gaseous MoOCl(OH), name: chloro(hydroxo)oxomolybdenum by r2SCAN-D4//ωB97X-D3(BJ) (remark: not checked against measurements) => vertical ionization energy 8.70 eV, adiabatic ionization energy 8.41 eV, vertical electron affinity 1.25 eV, adiabatic electron affinity 1.49 eV, anion vertical detachment energy 1.61 eV
freestanding anatase-phase (I41/amd) TiO2 nanosheet with (101) faces and 2 cation layers, clean slab by r2SCAN+rVV10 (remark: not checked against measurements) => spacing between cation layers 1 and 2 (counted from the surface, mean of both faces) 3.485 Å
monoclinic HfO2 (P21/c), F on O's site next to N on O's site, charge +1, spin 1/2, on the O site with 3 Hf at a mean 2.08 Å and the O site with 3 Hf at a mean 2.08 Å, about C1 symmetry by r2SCAN on HSE06 geometries (remark: this charge is never the stable one) => net spin on all the F atoms 0.01 electrons, net spin on all the Hf atoms 0.00 electrons, net spin on all the N atoms 0.83 electrons, net spin on all the O atoms 0.17 electrons
gas-phase reaction TeH(NHtBu) → Te + tBuNH2 by ωB97M(2)//PBE0-D3(BJ) (remark: not checked against measurements; spin-orbit coupling is treated only roughly) => reaction enthalpy at 298 K 54.9 kJ/mol
gas-phase reaction SiF3(hfac) → SiF3 + hfac, hfac: hexafluoroacetylacetonato by CCSD(T)//PBE0-D3(BJ) (remark: not checked against measurements) => bond dissociation enthalpy at 298 K 451.1 kJ/mol
h-boron nitride, lead-for-boron substitution (Pb_B) by DD-RSH-CAM (remark: this method missed its lab check on levels) => zero phonon line (electron capture at charge 0) 3.72 eV, relaxation energy (electron capture at charge 0) 0.56 eV, mean phonon energy (electron capture at charge 0) 111 meV, classical barrier to nonradiative capture (electron capture at charge 0) 4.44 eV, emission peak if radiative (electron capture at charge 0) 3.16 eV, emission width at 300 K (electron capture at charge 0) 0.59 eV
In-Ga-Zn oxide (amorphous, 3:1:1 metal atomic ratio), O atom (bonded to 4 In at 2.09 to 2.33 Å), non-defective cell, melt-quench realization 3 by r2SCAN with semicore states (remark: such values missed their lab check; a learned potential made the glass) => quadrupole coupling C_Q of ¹⁷O -1.91 MHz
freestanding ZrO2 membrane with (001) faces and 4 cation layers, derived from the monoclinic P21/c polymorph, relaxed in-plane lattice parameters, as-cut surface areas, clean surfaces by r2SCAN+rVV10 (remark: not checked against measurements; the film left that phase as it relaxed, and what it became depends on the search; the k-mesh can miss a band edge) => ionisation energy (mean of both faces) 8.36 eV, electron affinity (mean of both faces) 3.65 eV, calculated band gap (counting any surface states) 4.71 eV
wurtzite gallium nitride (P6_3mc), manganese–hydrogen complex (Mn_Ga–H_i), charge +1, Cs symmetry, local vibrational mode: the 3rd highest of 4 by DFT (r2SCAN) (remark: may lie within the host's longitudinal optical band) => share of the mode's kinetic energy (on the defect's H) 0.27, share of the mode's kinetic energy (on an N 1.02 Å from the defect's H) 0.18, share of the mode's kinetic energy (on a nearby N, the higher in share of 2 such) 0.14, share of the mode's kinetic energy (on a nearby N, the lower in share of 2 such) 0.11, share of the mode's kinetic energy (on a Mn 1.92 Å from the defect's H) 0.05, angle of the motion from the c axis (for the defect's H) 87 degrees
(benzene)(1,3-cyclohexadiene)ruthenium adsorbed on bare Ru(0001), molecular adsorption, coverage 0.99 nm⁻² by r2SCAN+rVV10 (remark: this method missed its lab check; partly dissociated, with a bond stretched by over 18%; at best metastable, as a reacted form is lower in r2SCAN+rVV10) => adsorption energy (negative if bound) -2.61 eV
electron-impact ion-pair formation of N⁺ and S⁻ from gas-phase NS by ωB97M-V//ωB97X-D3(BJ) (remark: not checked against measurements) => thermochemical threshold energy at 0 K 17.28 eV
tetragonal (P42/nmc) ZrO2 with Al on 3.12% of the cation sites and F on 1.56% of the anion sites, stress-free, one quasi-random Zr31AlO63F cell by r2SCAN+rVV10 => mean Born effective charge of Al 3.24 e, mean Born effective charge of Zr 5.42 e, mean Born effective charge of O -2.70 e, mean Born effective charge of F -1.48 e
clean Si(001)-2×1 with one P atom just underneath the site, reaction SiH3CH3(g) → SiH2CH3* + H* (dissociative adsorption) at the two atoms of one dimer (bare Si and bare Si), 2.36 nm² surface cell by transition-state theory on RPBE//r2SCAN+rVV10 (remark: r2SCAN+rVV10 missed its lab check on barriers) => log10 of the rate of crossing the barrier in s⁻¹ (from the gas at 1 Torr, per free site, 400 °C) -1.6, log10 of the rate of crossing the barrier in s⁻¹ (from the gas at 1 Torr, per free site, 600 °C) -0.8, log10 of the rate of crossing the barrier in s⁻¹ (from the gas at 1 Torr, per free site, 800 °C) -0.3, log10 of the rate of crossing the barrier in s⁻¹ (from the gas at 1 Torr, per free site, 1000 °C) 0.1
reaction of the OH⁻ anion with Ga(OH)2(H2O)–AsH2 (model compound for GaAs) that cleaves the Ga–As linkage in water, 2 further explicit waters, etchant at 1 mol/L, an alternative to the lowest path found, hydrolysis by r2SCAN-D4/SMD//B3LYP-D4 (remark: this method missed its lab check; the metal has fewer neighbors than in many solids, so may react far more easily than its film; the metal may hold too few waters; ωB97M-V's barriers on metals are below measured ones) => Gibbs energy barrier at 25 °C (largest rise from the reactants or any minimum reached first) 114.1 kJ/mol
bare Mo(110), reaction Mo(NtBu)2(NMe2)2 → Mo(NtBu)2(NMe2)* + NMe2* (Mo(NtBu)2(NMe2)2 = bis(tert-butylimido)bis(dimethylamido)molybdenum) at a full inhibitor layer of butanethiol (bound by BuSH → C4H9S* + ½ H2; 5.9 per nm²), less one molecule per cell,, 1.54 nm² cell, gas at 10 Pa by transition-state theory on r2SCAN+rVV10 (remark: not checked against measurements; a structure isn't fully relaxed; a surface atom is drawn up, over an unknown barrier; from a constrained structure, not a true saddle; its electronic state is in doubt; the final products' energy is unknown; with estimated vibrations) => log10 of the net rate per site in s⁻¹, ignoring competing reactions (150 °C) -68.7, log10 of the net rate per site in s⁻¹, ignoring competing reactions (250 °C) -57.0, log10 of the net rate per site in s⁻¹, ignoring competing reactions (350 °C) -49.0
CO adsorbed on Co(0001), surface cell area 0.85 nm² by rev-vdW-DF2 (remark: the surface itself rearranges; a forced packing, past saturation) => work function (16.5 per nm²) 7.38 eV, mean Bader charge per adsorbate (16.5 per nm²) -0.27 e